Simulation summary

- GeSi2N4 (space group Imma), neutral Ge vacancy, 56-atom cell: LDA (remark: doubtful: the moment doesn't fit the electron count, so bands are partly filled on this k-mesh) total spin moment per cell 1.784 Bohr magnetons, maximum local spin moment 0.127 Bohr magnetons
- TaNb3V2C6 (space group C2/m): PBEsol (remark: without LO-TO splitting) maximum zone-center phonon frequency (no LO-TO splitting) 726 cm⁻¹
- rock-salt TiN (space group Fm-3m), (001) surface, 19.1 Å film: CHGNet 0.3.0 (machine-learned potential) surface energy per unit area 0.8 J/m²
- beta-ZrSi (space group Cmcm), (010) surface, 5.0 Å film: PBE electronic density of states near the Fermi level (within about 0.2 eV) 0.531 states/eV per atom